{"formula": "Cs2SrMg2S4", "sg": "C2/m", "xc": "PBEsol0", "calculated minimum direct band gap [eV]": 4.312}
{"formula": "α-nitrogen dioxide", "xc": "mBEEF", "calculated minimum direct band gap [eV]": 3.177}
{"formula": "wurtzite-stannite ZnAg2SiS4", "case": "+2% biaxial strain in the (001) plane, other dimensions held", "xc": "B1WC", "calculated minimum direct band gap [eV]": 2.341, "measured": "unstrained ZnAg2SiS4 (Pc): optical gap 3.28 eV"}
{"formula": "BiSrCsBr6", "sg": "P312, #149", "case": "+1.6% biaxial strain in the (11-20) plane", "xc": "GGA-PBEsol", "calculated minimum direct band gap [eV]": 3.651}
{"formula": "B3N2P", "sg": "I-4m2, #119", "case": "at 10 GPa", "xc": "DFT-LDA", "calculated minimum direct band gap [eV]": 1.593}
{"formula": "Mg4CdZnO6", "sg": "C2/m", "xc": "CAM-B3LYP", "calculated minimum direct band gap [eV]": 7.575}
{"formula": "Al5C3N", "sg": "P6_3mc, #186", "case": "+1.5% biaxial strain in the (10-10) plane", "xc": "AM05", "calculated minimum direct band gap [eV]": 1.458}
{"formula": "AuCa2O2I", "sg": "R-3m, #166", "xc": "HSE", "calculated minimum direct band gap [eV]": 3.982}
{"formula": "Ga2S3", "sg": "R-3", "xc": "HSE", "calculated minimum direct band gap [eV]": 1.668, "measured": "Ga2S3 (α, monoclinic, Cc): optical gap 3.44 eV"}
{"formula": "altaite (lead telluride)", "case": "+3.6% uniaxial strain along [111]", "xc": "DFT-LDA", "calculated minimum direct band gap [eV]": 0.506, "measured": "unstrained PbTe (rocksalt, Fm-3m): smallest direct gap 0.32 eV (300 K)"}
{"formula": "Al4P2AsSb", "sg": "R3m, #160", "case": "+3% biaxial strain in the (0001) plane, other dimensions held", "xc": "HSE", "calculated minimum direct band gap [eV]": 1.262}
{"formula": "CsInS2", "sg": "I-4m2", "xc": "r²SCAN", "calculated minimum direct band gap [eV]": 2.208}
{"formula": "HgSc2SeTe3", "sg": "P1", "case": "on the lattice of HgAl2SeTe3", "xc": "B1WC", "calculated minimum direct band gap [eV]": 2.282}
{"formula": "cubic Hf3N4", "sg": "I-43d", "xc": "HSE", "calculated minimum direct band gap [eV]": 1.961, "measured": "band gap 1.8 eV (cubic (c-Hf3N4))"}
{"formula": "Zn2TiO4 (zinc orthotitanate)", "sg": "Fd-3m, #227", "xc": "HSE", "calculated minimum direct band gap [eV]": 5.332, "measured": "optical gap 3.44 eV (cubic inverse spinel, direct Tauc plot, phase assigned within multiphase powder, diffuse reflectance Tauc plot)"}
{"formula": "InAlSc2O6", "sg": "P2_1/c, #14", "xc": "HSE", "calculated minimum direct band gap [eV]": 6.032}